[r2SCAN+rVV10] amorphous Al2O3 with 7.2×10¹⁴ OH/cm², reaction B2H6 → B2H6* (in which its B-H bond parts), 1.11 nm² cell (remark: this method missed its lab check on barriers; one patch of a glass that a learned potential made; the slab has a lower form): E_TS − E(separated reactants) = -0.09 eV